* MgPtTlSi in P6₃mc: LAK DOS within ~0.4 eV of EF 0.272 states/eV per atom
* ordered Y₃Al₀.₅Ga₀.₅C in Fm3̄m, superlattice period 1 + 1: LDA heat of formation -0.48 eV per atom
* SrPbBiTaO₆ in Amm2, superlattice period 2 + 2: r2SCAN (remark: doubtful) effective mass of electrons 0.94 m_0
* BiSbSTe₂, two-dimensional (2D) nanosheet, two monolayers stacked with a 180° twist, tellurium above tellurium: PBE+D3(BJ) (remark: doubtful) ionization energy 4.91 eV
* ordered In₀.₇₅Al₀.₂₅As₀.₅P₀.₅ in Cm, superlattice period 4 + 4: revPBE effective mass of electrons 0.04 m_0
* TiCrCo₂Sb₂ in R3m: PBE (remark: doubtful) DOS within ~0.4 eV of EF 0.520 states/eV per atom, spin polarization ratio near the Fermi energy 84.18 %, maximum spin magnetic moment on a single atom 3.152 Bohr magnetons
* WSiGe in Cmmm, superlattice period 1 + 1: PET-MAD-S 1.6 (machine-learned potential) GH 152.9 GPa, Young's modulus E in the Hill approximation 361.9 GPa, VRH Poisson's ratio 0.184, longitudinal sound speed in the polycrystalline material 5.963 km/s, transverse sound velocity vt of the polycrystalline aggregate 3.713 km/s, ΘD (elastic) 503.1 K
* paraelectric hexagonal YMnO3 in P63/mmc: LDA net spin moment 0.77 μB per atom [lab value: YMnO3 (hexagonal, P63cm): saturation moment per atom 0.04 μB (in a saturating field, average per Mn over oxygen-deficient strained film on Al2O3 with coexisting ferromagnetic and antiferromagnetic regions, SQUID magnetometry)]
* ordered W₀.₅Mo₀.₅Se₀.₅S₀.₅Te in P3m1, superlattice period 1 + 1: HSE06 calculated band gap Eg 0.88 eV
* Ba3SrBiSb in Imm2, 1 + 1 superlattice: PBEsol DOS within ~0.4 eV of EF 0.531 states/eV per atom
* Ga4AsPSb2 in P-4m2, 1 + 1 superlattice: PBE heat of formation -0.22 eV per atom
* Zn2SeTe in P-4m2: Stillinger-Weber (force field) atomic volume 25.6 A^3/atom